Within r²SCAN, Cu impurity at the Σ7 (213̄0)[0001] symmetric tilt grain boundary in hexagonal close-packed Ru (0.61 nm² per solute atom) (remark: this method missed its lab check) is found to have a segregation energy from a substitutional site in bulk Ru (negative if bound) (most stable site) of -0.68 eV.
H_i in a-Ga-Zn-O (Ga:Zn = 5:1) (averaged over sites) was studied in r²SCAN (remark: a learned potential made the glass; not checked against measurements; some of its traps are shallow in r2SCAN, and may ionise in a larger cell), where its energy as a hydroxyl beside two trapped electrons less that as a hydride (charge -1) equals -0.07 eV.
Within ωB97M-V/SMD//B3LYP-D4, the aqueous cleavage of the Ge-Si bond of GeH-Si at a corner of a ten-atom cage cut from silicon and capped with H, as on a (111) face, with Si elsewhere (a cluster model of SiGe) by OH⁻ (adduct-free direct pathway, 1 M etchant, 3 added explicit waters) (remark: this method missed its lab check; ωB97M-V's barriers for Ge and SiGe are far above those from measured etch rates) is found to have a gas-phase electronic part of the Gibbs energy barrier at 25 °C of -4.3 kJ/mol, a continuum solvation part of the Gibbs energy barrier at 25 °C of 85.1 kJ/mol, a zero-point part of the Gibbs energy barrier at 25 °C of -5.9 kJ/mol, a thermal enthalpy part of the Gibbs energy barrier at 25 °C of 0.2 kJ/mol and an entropic (-TΔS) part of the Gibbs energy barrier at 25 °C of 53.2 kJ/mol.
Sn₁₃Ni₄Ca₇ in P4/m, tetragonal (r2SCAN-relaxed structure) was studied in GGA-PBEsol, where its ballistic conductance per area (across the (001) plane) equals 0.371 ×10¹⁵ S/m², its ballistic conductance per area (across the (100) plane) equals 0.224 ×10¹⁵ S/m², its ballistic conductance per area (across the (110) plane) equals 0.222 ×10¹⁵ S/m², its ballistic conductance per area (across the (101) plane) equals 0.360 ×10¹⁵ S/m² and its ballistic conductance per area (across the (111) plane) equals 0.350 ×10¹⁵ S/m².
An As atom occupying a Ga lattice site in GaInZnO₄ in R3m, rhombohedral (orientationally averaged, ordered configuration, 1×10²⁰ cm⁻³ defects in the +2 charge state, without scattering by free carriers) was studied in HSE06 (partly with r2SCAN force constants) + T-matrix and Boltzmann transport (remark: the same calculation in r2SCAN missed its lab check on dopants that give free carriers; the real, disordered material conducts heat much less well), where its lattice thermal conductivity at 300 K (with only the defect's mass change) equals 25.4 W/(m K).
Within r2SCAN+rVV10, vacancy-compensated Ba-doped Pca2₁ HfO₂, Ba on 3.12% of cation sites and vacancies on 1.56% of O sites ((111) film, 0% epitaxial strain, one Hf₃₁BaO₆₃ SQS supercell) (remark: not checked against measurements) is found to have a lattice constant a of 5.253 Å, a lattice constant b of 5.020 Å and a lattice constant c of 5.066 Å.
Within r²SCAN, the coherent (111) twin boundary in AlSb in F4̄3m, cubic (rotational twin, ε_xx = ε_yy = +2% (x, y in the twin plane), one twin every 36 Å) (remark: not checked against measurements; a shift away from the gap comes only from the repetition) is found to have a calculated band gap narrowing of 0.049 eV, a valence band edge relative to the perfect crystal's of -0.003 eV and a conduction band edge relative to the perfect crystal's of -0.051 eV.
dissociation of adsorbed SiFI₃ into SiI₃* and F* on Si-terminated CoSi₂(111) was studied in r2SCAN+rVV10//rev-vdW-DF2 (remark: the same calculation in rev-vdW-DF2 missed its lab check; a lower path, on which other bonds change too, may exist; only an estimate, as no saddle converged; further bonds break past the saddle), where its activation barrier from the adsorbed reactant equals 1.32 eV and its energy of the transition state relative to the gas-phase reactant equals 0.66 eV.
a Si dangling bond (backed by three Si) near the interface of SiO2 on Si0.75Ge0.25(001) strained to Si (0.8 Å into the Si0.75Ge0.25 from interface 2, total charge -1, reaction: Si-H + H in a bond of the channel → bare Si + H2) was studied in r²SCAN (remark: one path at one site in one model; the bonds that change differ from those named; the reactants have a lower arrangement; the products have a lower arrangement; only H's modes are counted; the same calculation in HSE06 missed its lab check), where its zero-point correction to the forward barrier (with hydrogen) equals -0.131 eV, its zero-point correction to the forward barrier (with deuterium) equals -0.093 eV, its zero-point correction to the reverse barrier (with hydrogen) equals -0.096 eV, its zero-point correction to the reverse barrier (with deuterium) equals -0.068 eV, its zero-point correction to the reaction energy (with hydrogen) equals -0.035 eV and its zero-point correction to the reaction energy (with deuterium) equals -0.025 eV.
the surface reaction Si(CH₃)₃_ads → Si(CH₃)₂_ads + CH₃_ads over Cu(111) was studied in RPBE//rev-vdW-DF2 (remark: only an estimate, as no saddle converged), where its activation barrier from the adsorbed reactant equals 1.24 eV.
Within r²SCAN, a Zn atom (bonded to 5 O; to 4 O without the defect; 2.84 Å from the defect) at interstitial H (charge -1; as H on metal; nearest metals Zn at 1.6 Å, Ga at 1.8 Å, Zn at 2.8 Å, Zn at 2.9 Å and Ga at 2.9 Å) in non-crystalline In–Ga–Zn oxide with [In]:[Ga]:[Zn] = 1:3:2 (remark: such values missed their lab check; a learned potential made the glass; usually not the lowest form at this charge) is found to have a quadrupole coupling C_Q of ⁶⁷Zn of -24.9 MHz and a field-gradient asymmetry η of 0.87.
(3-aminopropyl)triethoxysilane adsorbed on a-Si₃N₄ with an areal density of 4.3 per nm² for NH₂ and 4.3 per nm² for NH (1.16 nm² supercell) was studied in transition-state theory on r2SCAN+rVV10 (remark: not checked against measurements; crowded by its periodic images; one patch of a glass that a learned potential made; the slab has a lower form), where its Arrhenius activation energy of molecular desorption (250 °C) equals 1.24 eV, its log10 of the prefactor of molecular desorption in s⁻¹ (250 °C) equals 20.7, its log10 of the rate constant of molecular desorption in s⁻¹ (150 °C) equals 5.8, its log10 of the rate constant of molecular desorption in s⁻¹ (250 °C) equals 8.7, its log10 of the rate constant of molecular desorption in s⁻¹ (350 °C) equals 10.6 and its log10 of the rate constant of molecular desorption in s⁻¹ (450 °C) equals 11.9.